DFT results

compound  space group  method  result  measured
Pa2Zn  I4/mcm  PBE  density 12.83 g/cm³; energy above competing phases 79 meV/atom; cohesive energy 4.97 eV/atom; states at Fermi level 2.12 per eV per atom  -
tetragonal Bi4Au2O9  P-42_1c, tetragonal  r2SCAN+rVV10  density 10.11 g/cm³; energy above competing phases 16 meV/atom; cohesive energy 3.89 eV/atom  -
monoclinic MgMoO4  P2/c, monoclinic  r2SCAN+rVV10  density 4.22 g/cm³; cohesive energy 5.66 eV/atom  -
tetragonal Re2Pt4Si  P4/mmm, tetragonal  r2SCAN  density 18.51 g/cm³; energy above competing phases 204 meV/atom; cohesive energy 6.31 eV/atom; states at Fermi level 0.76 per eV per atom  -
ScCuSi  P4/nmm  r2SCAN  density 4.75 g/cm³; energy above competing phases 36 meV/atom; cohesive energy 4.86 eV/atom; states at Fermi level 0.32 per eV per atom  ScCuSi (TiNiSi type, Pnma): density 4.81 g/cm³ (X-ray density, X-ray diffraction)
monoclinic TlC2O2  C2/m, monoclinic  r2SCAN  density 5.49 g/cm³; cohesive energy 5.24 eV/atom  -
Cu2WSe4  Pma2  r2SCAN+D4  density 6.13 g/cm³; energy above competing phases 18 meV/atom  -
LiZr2RhIn2  P4/mmm  r2SCAN  density 7.54 g/cm³; energy above competing phases 98 meV/atom; cohesive energy 4.36 eV/atom; states at Fermi level 0.76 per eV per atom  -
orthorhombic CsTh2S6  Imm2, orthorhombic  r2SCAN+rVV10  density 5.38 g/cm³; cohesive energy 5.37 eV/atom; states at Fermi level 0.094 per eV per atom  -
hexagonal Au2CdIn2  P6_3/mmc, hexagonal  r2SCAN  density 10.57 g/cm³; energy above competing phases 27 meV/atom; cohesive energy 2.79 eV/atom; states at Fermi level 0.37 per eV per atom  -
monoclinic Li2ZnSnSe4  Pc, monoclinic  r2SCAN+rVV10  density 4.36 g/cm³; energy above competing phases -15 meV/atom; cohesive energy 3.33 eV/atom  density 4.362 g/cm³ (monoclinic, calculated from X-ray cell)
cubic AgTeS  P2_13, cubic  r2SCAN  density 6.13 g/cm³; energy above competing phases 47 meV/atom; cohesive energy 2.73 eV/atom; states at Fermi level 0.57 per eV per atom  -
orthorhombic Sr2Pt10H  Cmmm, orthorhombic  r2SCAN+rVV10  density 15.67 g/cm³; energy above competing phases 30 meV/atom; cohesive energy 5.69 eV/atom; states at Fermi level 0.63 per eV per atom  -
tetragonal LiSn  P4/mmm, tetragonal  PBEsol  density 5.16 g/cm³; states at Fermi level 0.32 per eV per atom  -
Li2YRh2  I4/mmm  r2SCAN  density 6.18 g/cm³; energy above competing phases 222 meV/atom; cohesive energy 3.87 eV/atom; states at Fermi level 0.40 per eV per atom  -
orthorhombic Y2Pt  Pnma, orthorhombic  LDA  density 8.78 g/cm³; states at Fermi level 0.99 per eV per atom  -
tetragonal RbCdBr3  I4/mcm, tetragonal  r2SCAN+rVV10  density 4.57 g/cm³; cohesive energy 2.75 eV/atom  RbCdBr3 (NH4CdCl3 type, Pnma): density 4.68 g/cm³
orthorhombic NaCuS  Pnma, orthorhombic  r2SCAN+rVV10  density 3.03 g/cm³; energy above competing phases 39 meV/atom; cohesive energy 3.55 eV/atom  -
trigonal PbB2O3F2  P31m, trigonal  r2SCAN+rVV10  density 6.40 g/cm³; energy above competing phases -22 meV/atom; cohesive energy 5.89 eV/atom  -
KAlTe2  C2/c  r2SCAN+rVV10  density 3.79 g/cm³; energy above competing phases 10 meV/atom; cohesive energy 3.36 eV/atom  -
hexagonal PdPtAs  P-62m, hexagonal  PBE  density 12.67 g/cm³; energy above competing phases 86 meV/atom; cohesive energy 4.32 eV/atom; states at Fermi level 0.58 per eV per atom  -
tetragonal ThBi2  P4/nmm, tetragonal  r2SCAN  density 11.16 g/cm³; energy above competing phases -49 meV/atom; cohesive energy 4.18 eV/atom; states at Fermi level 0.37 per eV per atom  -
monoclinic K4OBr2  C2/m, monoclinic  r2SCAN  density 2.68 g/cm³; energy above competing phases 30 meV/atom  -
trigonal ZrBe2P2  P-3m1, trigonal  r2SCAN  density 4.04 g/cm³; energy above competing phases 102 meV/atom; cohesive energy 4.70 eV/atom; states at Fermi level 0.26 per eV per atom  -
Cs2As2P  Fmmm  r2SCAN+rVV10  density 3.93 g/cm³; energy above competing phases 19 meV/atom; cohesive energy 2.83 eV/atom  -
tetragonal Ra3BaN4H4  I4mm, tetragonal  r2SCAN  density 6.45 g/cm³; energy above competing phases 2 meV/atom; cohesive energy 3.54 eV/atom  -
orthorhombic OsB2  Pmmn, orthorhombic  r2SCAN  density 12.82 g/cm³; energy above competing phases -4 meV/atom; cohesive energy 7.07 eV/atom; states at Fermi level 0.18 per eV per atom  density 12.83 g/cm³ (orthorhombic, theoretical density from lattice)
tetragonal LaSe2  P4/nmm, tetragonal  r2SCAN+rVV10  density 6.43 g/cm³; energy above competing phases 35 meV/atom; cohesive energy 5.22 eV/atom; states at Fermi level 0.15 per eV per atom  -
ReTcP  Pnma  r2SCAN  density 12.93 g/cm³; energy above competing phases 15 meV/atom; cohesive energy 6.14 eV/atom; states at Fermi level 0.48 per eV per atom  -
double perovskite Ba2CaMoO6  -  r2SCAN+rVV10  density 5.76 g/cm³; energy above competing phases -49 meV/atom; cohesive energy 5.99 eV/atom  -
orthorhombic ScPtGa  Pnma, orthorhombic  r2SCAN  density 9.95 g/cm³; energy above competing phases -69 meV/atom; cohesive energy 5.33 eV/atom; states at Fermi level 0.43 per eV per atom  -
hexagonal FrLaO2  P6_3/mmc, hexagonal  r2SCAN  density 7.48 g/cm³; energy above competing phases -32 meV/atom  -